Calculations on AlN (wurtzite), Be content 25% and Ti content 25% of cation sites (unstressed, disorder represented by a single Al₂₄Be₁₂Ti₁₂N₄₈ quasirandom cell) with DFT-LDA (remark: functionals disagree widely) yield a low-frequency dielectric constant for E ⊥ c, clamped cell of 11.72 and a static dielectric tensor component ε33 at fixed strain of 21.98. With DFT-LDA, we obtain for AlN (wurtzite), Li content 8.33% and Ti content 16.7% of cation sites (unstressed, disorder represented by a single Al₃₆Ti₈Li₄N₄₈ quasirandom cell) a low-frequency dielectric constant for E ⊥ c, clamped cell of 9.87 and a static dielectric tensor component ε33 at fixed strain of 12.40. With DFT (r2SCAN), we obtain for wurtzite AlN with Sb on 33.3% of the cation sites (stress-free, one quasi-random Al32Sb16N48 cell) (remark: the gap is narrow, which makes responses unsure; linear only in small fields) a low-frequency dielectric constant for E ⊥ c, clamped cell of 24.65 and a static dielectric tensor component ε33 at fixed strain of 27.95. With DFT (PBEsol), we obtain for GaN (wurtzite), Zn content 8.33% and Si content 8.33% of cation sites ((0001) thin film under 0% biaxial strain, one quasirandom Ga₄₀Zn₄Si₄N₄₈ supercell) (remark: not checked against measurements) a low-frequency dielectric constant for E ⊥ c, clamped cell of 10.40 and a static dielectric tensor component ε33 at fixed strain of 11.59. Calculations on wurtzite GaN with Mg on 8.33% of the cation sites and Hf on 8.33% of the cation sites ((0001) film at -2% biaxial strain, one quasi-random Ga40Mg4Hf4N48 cell) with DFT (PBEsol) (remark: not checked against measurements) yield a low-frequency dielectric constant for E ⊥ c, clamped cell of 10.03 and a static dielectric tensor component ε33 at fixed strain of 11.96. Calculations on wurtzite GaN with Be on 8.33% of the cation sites and O on 8.33% of the anion sites (stress-free, one quasi-random Ga44Be4N44O4 cell) with DFT (r2SCAN) (remark: not checked against measurements) yield a low-frequency dielectric constant for E ⊥ c, clamped cell of 10.25 and a static dielectric tensor component ε33 at fixed strain of 11.12. With DFT-LDA, we obtain for wurtzite GaN with Gd on 16.7% of the cation sites ((0001) film at +1% biaxial strain, one quasi-random Ga40Gd8N48 cell) (remark: not checked against measurements) a low-frequency dielectric constant for E ⊥ c, clamped cell of 11.30 and a static dielectric tensor component ε33 at fixed strain of 13.30. Calculations on Sc-doped wurtzite GaN with Sc on 16.7% of cation sites ((0001) thin film under -1% biaxial strain, one quasirandom Ga₄₀Sc₈N₄₈ supercell) with DFT-LDA (remark: not checked against measurements) yield a low-frequency dielectric constant for E ⊥ c, clamped cell of 10.15 and a static dielectric tensor component ε33 at fixed strain of 11.61. Calculations on wurtzite Al0.75Sc0.25N with Hf on 6.25% of the cation sites and compensating vacancies on 2.08% of the cation sites ((0001) film at -1% biaxial strain, one quasi-random Al32Sc12Hf3N48 cell) with r2SCAN+rVV10 (remark: not checked against measurements) yield a low-frequency dielectric constant for E ⊥ c, clamped cell of 9.35 and a static dielectric tensor component ε33 at fixed strain of 14.32. With DFT-LDA, we obtain for Sc-doped wurtzite GaN with Sc on 33.3% of cation sites ((0001) thin film under +2% biaxial strain, one quasirandom Ga₃₂Sc₁₆N₄₈ supercell) (remark: not checked against measurements) a low-frequency dielectric constant for E ⊥ c, clamped cell of 11.41 and a static dielectric tensor component ε33 at fixed strain of 15.42. With hybrid DFT (HSE06), we obtain for GaN (wurtzite), Mg content 16.7% and Hf content 16.7% of cation sites (unstressed, disorder represented by a single Ga₃₂Mg₈Hf₈N₄₈ quasirandom cell) (remark: not checked against measurements) a low-frequency dielectric constant for E ⊥ c, clamped cell of 9.91 and a static dielectric tensor component ε33 at fixed strain of 12.19. Calculations on Al₀.₇₅Sc₀.₂₅N (wurtzite), Ca content 8.33% and Ti content 8.33% of cation sites (unstressed, disorder represented by a single Al₂₈Sc₁₂Ti₄Ca₄N₄₈ quasirandom cell) with hybrid DFT (HSE06) yield a low-frequency dielectric constant for E ⊥ c, clamped cell of 9.96 and a static dielectric tensor component ε33 at fixed strain of 14.02. With DFT (PBEsol), we obtain for AlN (wurtzite), Ca content 33.3% and Ta content 16.7% of cation sites (unstressed, disorder represented by a single Al₂₄Ca₁₆Ta₈N₄₈ quasirandom cell) a low-frequency dielectric constant for E ⊥ c, clamped cell of 12.69 and a static dielectric tensor component ε33 at fixed strain of 14.38. Calculations on GaN (wurtzite), Be content 25% and Si content 25% of cation sites (unstressed, disorder represented by a single Ga₂₄Be₁₂Si₁₂N₄₈ quasirandom cell) with hybrid DFT (HSE06) (remark: not checked against measurements) yield a low-frequency dielectric constant for E ⊥ c, clamped cell of 9.78 and a static dielectric tensor component ε33 at fixed strain of 10.58. With DFT (PBEsol), we obtain for GaN (wurtzite), Ca content 12.5% and Sn content 12.5% of cation sites (unstressed, disorder represented by a single Ga₃₆Ca₆Sn₆N₄₈ quasirandom cell) (remark: not checked against measurements; the gap is narrow, which makes responses unsure) a low-frequency dielectric constant for E ⊥ c, clamped cell of 11.58 and a static dielectric tensor component ε33 at fixed strain of 12.95. Calculations on Sc-doped wurtzite AlN with Sc on 25% of cation sites ((0001) thin film under +1% biaxial strain, one quasirandom Al₃₆Sc₁₂N₄₈ supercell) with DFT (r2SCAN) (remark: not checked against measurements) yield a low-frequency dielectric constant for E ⊥ c, clamped cell of 9.22 and a static dielectric tensor component ε33 at fixed strain of 12.62.